DFT (PBE) run on KLiNb2O6 [R32], at 12 GPa finished: average volume per atom = 11 Å^3/atom
PW91 run on YAlN2 [P-3m1] (remark: doubtful: the gap is so narrow that the bands may be crossed or inverted) finished: calculated energy gap = 0.1 eV